tetragonal Ta2Co (I4/mcm), point defect Sn_{Co}, 1 in 8 by r²SCAN -> substitutional energy 1.42 eV
Cu2CdGeS3Te (Cm), As substituting for S (site 1 of 2), 1 in 12 by r2SCAN+D3(BJ)+SOC (remark: doubtful: it includes the strain energy of another functional's geometry) -> substitutional energy 1.49 eV